At the r2SCAN level, the (110) surface of rutile IrO2 (O-terminated, with Ir2O2 beneath) shows an electron work function of 6.02 eV.
At the r2SCAN level, the (10-11) surface of shandite-type Tl2Pd3S2 (PdTl-terminated, with S beneath) shows an electron work function of 4.15 eV.
At the r2SCAN level, the (001) surface of LaPdIn5 (P4/mmm) (ending in 2 In over Pd) shows an electron work function of 4.20 eV.
According to r2SCAN, the (10-10) surface of CaCu5-type Cu5La (LaCu-terminated, with Cu beneath) has an electron work function of 2.82 eV.
At the r2SCAN level, the (0001) surface of AlV3C2 (P6_3/mmc, No. 194) (V-terminated, with C beneath) shows an electron work function of 4.65 eV.
According to r2SCAN, the (001) surface of CoCrP (Pnma, No. 62) (Cr-terminated, with P beneath) has an electron work function of 4.37 eV.
At the r2SCAN level, the (201) surface of Ga6Y (P4/nbm, No. 125) (terminated by a half-occupied layer of Ga, with a half-occupied layer of Ga and Ga beneath) shows an electron work function of 4.12 eV.
At the r2SCAN level, the (101) surface of SrPd2Ge2 (I4/mmm) (ending in Sr over Pd) shows an electron work function of 2.04 eV.
At the r2SCAN level, the (210) surface of Mg2Au (Pnma) (ending in MgAu over Mg) shows an electron work function of 3.96 eV.
At the r2SCAN level, the (110) surface of ZrCo4Zn (F-43m) (ending in ZrCo2Zn over 2 Co) shows an electron work function of 4.04 eV.
According to r2SCAN, the (001) surface of Ag4TeS5 (I4/m, No. 87) (Ag4TeS5-terminated, with Ag4TeS5 beneath) has an electron work function of 4.87 eV.
At the r2SCAN level, the (100) surface of Cr3Si-type Nb3Si (Nb2Si-terminated, with Nb beneath) shows an electron work function of 3.98 eV.
According to r2SCAN, the (131) surface of MoTi5C6 (C2/m, No. 12) (MoTi5C6-terminated, with MoTi5C6 beneath) has an electron work function of 4.03 eV.
According to r2SCAN, the (001) surface of Ir8Ca4As7 (P2_1/m, No. 11) (Ca-terminated, with Ir beneath) has an electron work function of 3.15 eV.
According to r2SCAN, the (100) surface of Zn5Sr (Pnma, No. 62) (terminated by a half-occupied layer of Zn, with Zn beneath) has an electron work function of 3.56 eV.
According to r2SCAN, the (110) surface of La2Rh3Sn5 (Ibam) (ending in RhSn over 2 Sn) has an electron work function of 4.39 eV.
At the r2SCAN level, the (10-10) surface of h-RuHfP (RuHfP-terminated, with Ru beneath) shows an electron work function of 4.35 eV.
According to r2SCAN, the (10-11) surface of Cu2Co3Ho (P6/mmm, No. 191) (terminated by a half-occupied layer of Co, with Cu beneath) has an electron work function of 4.18 eV.
According to r2SCAN, the (001) surface of Au4Ca3Sr3 (Amm2, No. 38) (Au-terminated, with Sr beneath) has an electron work function of 3.01 eV.
At the r2SCAN level, the (001) surface of orthorhombic RuB2 (Ru-terminated, with 2 B beneath) shows an electron work function of 3.52 eV.
According to r2SCAN, the (100) surface of La3Co2Zn2 (C2/m) (ending in half a plane of La over half a plane of Co and Co) has an electron work function of 2.85 eV.
At the r2SCAN level, the (101) surface of Sn2Ni4Ca (I4/mcm, No. 140) (Ni-terminated, with Sn beneath) shows an electron work function of 3.95 eV.
According to r2SCAN, the (013) surface of V6O13 (Fmmm, No. 69) (terminated by a half-occupied layer of O, with O and O beneath) has an electron work function of 5.51 eV.
At the r2SCAN+rVV10 level, the (10-10) surface of GaGeSb (P-3m1, No. 164) (terminated by a half-occupied layer of Ga, with GeSb beneath) shows an electron work function of 4.49 eV.